Computed values

HSE06 hybrid DFT predicts that a vacancy–Sc defect pair (V_C–Sc_Si) in 4H-SiC (P6_3mc) (4H polytype, charge -2, spin 1/2, on the hexagonal site of C and the quasi-cubic site of Si, about Cs symmetry, nucleus: Sc with 4 C at 2.18 to 2.95 Å, part of the defect and with the most spin) (remark: transition-metal guests' couplings missed their lab check) has a ⁴⁵Sc hyperfine tensor eigenvalue closest to zero of -0.88 MHz, an eigenvalue of the hyperfine matrix A(⁴⁵Sc) with the middle absolute value of -19.3 MHz, a largest-magnitude principal value of the ⁴⁵Sc hyperfine tensor of 74.2 MHz and a core contribution to the ⁴⁵Sc Fermi contact term of -22.9 MHz.